With r2SCAN, we obtain for a H–O defect pair (H_{i}–O_{i}) in HZO in No. 7 (polar orthorhombic phase, Hf and Zr in alternate (001) planes, charge -1, at a 3-fold site of O, C1 symmetry, atom: the defect's H, with 1 O and 2 Zr as neighbours) (remark: further local modes may be missing) an on-site force constant along the stiffest axis (all other atoms fixed) of 37.4 eV/Å², a middle eigenvalue of the on-site force-constant matrix with all other atoms held fixed of 4.30 eV/Å², an on-site force constant along the softest direction (all other atoms fixed) of 2.87 eV/Å² and a decrease in harmonic zero-point energy on replacing hydrogen with deuterium of 91 meV.
Calculations on a Ta atom (bonded to 5 N, and to 4 Mo of the surface) of intact adsorbed Ta(NMe2)5 on clean Mo(110) (adsorbed at a surface density of 0.89 × 10¹⁴ per cm²) with RPBE ΔSCF on r2SCAN+rVV10 geometries (remark: its lab check passed, but had no case like this; partly dissociated, with a bond stretched by over 18%; its calibration, in a metal, may not carry over; at best metastable, as a reacted form is lower; less sure for a transition metal in a compound) yield a Ta 4f7/2 binding energy (referenced to the Fermi level, calibrated to one measured line) of 23.63 eV.
With rev-vdW-DF2//r2SCAN+rVV10, we obtain for the removal of one surface atom as AlBr3(g) on AlN(0001), with NH2 on three in four of the top Al atoms and NH3 on the rest, after replacing 9.0 NH2 per nm² by Br (1.00 nm² cell) (remark: not checked against measurements; a rebuilt layer, which a real surface needn't reach; an upper bound; the polar slab has an unscreened field) an energy cost of removal at the easiest site found, with any ligands abstracted from the surface of 0.80 eV.
Calculations on interstitial Sn in baddeleyite-type hafnia (at the global minimum of its migration energy profile) with HSE06 (remark: not checked against measurements) yield a relaxation volume in charge state 0 of 18.7 Å³.